Computed values

## gas-phase C⁺ formation via e⁻ + CN → N + C⁺ + 2e⁻, parent molecule: cyano radical
ωB97M-V//ωB97X-D3(BJ) results
remark: not checked against measurements
Eth (thermochemical, 0 K): 18.77 eV

## the gas-phase dissociative electron attachment e⁻ + SnCl2(NMe3) → SnCl2⁻ + NMe3
ωB97M-V//ωB97X-D3(BJ) results
remark: not checked against measurements
Eth (thermochemical, 0 K): -0.44 eV

## gas-phase dissociative ionization e⁻ + RhMe(CO)2 → Rh(CO)2⁺ + CH3 + 2 e⁻
PBE0-D3(BJ)//ωB97X-D3(BJ) results
remark: not checked against measurements; a ground state's spin is unsure
Eth (thermochemical, 0 K): 10.07 eV

## gas-phase EI fragmentation pathway SiCl₂(NH₃) + e⁻ → SiCl(NH₃) + Cl⁺ + 2e⁻
CCSD(T)//ωB97X-D3(BJ) results
remark: not checked against measurements
Eth (thermochemical, 0 K): 17.33 eV